DFT results

[MACE-MPA-0 (machine-learned potential)] SrRuO3 [C2/m] (remark: without LO-TO splitting): top optical phonon = 639 cm⁻¹
[DFT-PBE] rhombohedral AlGaO₃ [R32] (remark: doubtful: it includes the strain energy of another functional's geometry): energy of formation = -2.35 eV per atom
[DFT-PBE] FeAg3InAl5 [P3m1]: net moment = 0.00 μB per atom
[MACE-MPA-0 (machine-learned potential)] WC-type MoP: elastic constant C44 = 154.1 GPa
[DFT-PBEsol] monoclinic Sn₂Cu₃Ag₃ [Pm], under biaxial strain of +3% in the (001) plane, other dimensions fixed: calculated band gap = 0.00 eV
[GW (G₀W₀@PBE)] tetragonal TiPbO₃, under biaxial strain of +3.6% in the (100) plane, other dimensions fixed: calculated smallest direct gap = 3.979 eV
[DFT-PBEsol] BaCd2Sb2 [Cmc21]: volume = 30.5 Å³ per atom
[r²SCAN+rVV10] cubic SnCuNi₂ [F4̄3m]: density of states within about 0.2 eV of the Fermi level = 0.523 states/eV per atom, mean Fermi velocity = 6.519 10⁵ m/s